Within HSEsol, Ca3Ag3As2P (P-6) (remark: doubtful: it includes the strain energy of another functional's geometry) is found to have an energy relative to the P-62m ordering of -5.986 meV per atom.